Computed values

We ran r2SCAN on Mg2ScPd3 (P4/mmm) and found that its atomic volume is 16 Å3/atom. When Zn2Si (Fm-3m) is calculated with HSE06, the K0 is 76 GPa. When SnPt2S4Se2 (P3m1) is calculated with HSE06+D3(BJ), the atomic volume is 19 Å3/atom. We ran r2SCAN on Cu2HgSiS4 (Pc) and found that its lowest ω_opt(Γ) (< 0 if imaginary) is 38.44 cm^-1.